DFT results

substrate-free ZrO2 film with a thickness of 12 cation layers, cut parallel to the (101) plane of the polar Pca21 crystal, polar axis along c, 1×2 supercell, 1 O²⁻ transferred from the negative to the positive surface per 74 Å² by r²SCAN on r²SCAN+rVV10 geometries (remark: not checked against measurements) → surface energy (mean of both faces) 1.72 J/m2, energy relative to the bulk monoclinic (P21/c) phase 382.2 meV per cation, energy of the crystal that it was cut from relative to the bulk monoclinic (P21/c) phase 50.0 meV per cation, vacuum level at the polarization's positive face minus that at its negative face 0.59 eV
substrate-free HfO2 film with a thickness of 8 cation layers, cut parallel to the (101) plane of the polar Pca21 crystal, biaxially strained by +1.5%, positive and negative faces capped with OH⁻ and H⁺ respectively, 1 of each per 37 Å² cell, polar axis [001] by one-shot HSE06 on r²SCAN+rVV10 orbitals and geometries (remark: not checked against measurements) → surface energy (mean of both faces, relative to the equally strained crystal and free H2O at 0 K) 1.24 J/m2, energy relative to the bulk monoclinic (P21/c) phase without strain and free H2O at 0 K 451.0 meV per cation, energy of the equally strained crystal that it was cut from relative to the bulk monoclinic (P21/c) phase without strain 87.4 meV per cation, energy change from the bare film (per pair of charges put on the faces, taking up H2O, negative if favorable) -2.806 eV
a free-standing (-101) film of 10 cation layers cut from monoclinic (P21/c) Hf0.5Zr0.5O2, Hf and Zr in alternate planes, bare by r²SCAN on r²SCAN+rVV10 geometries (remark: not checked against measurements) → surface energy (mean of both faces) 1.52 J/m2, energy relative to the bulk monoclinic (P21/c) phase 333.4 meV per cation, magnitude of the difference between its faces' vacuum levels 0.01 eV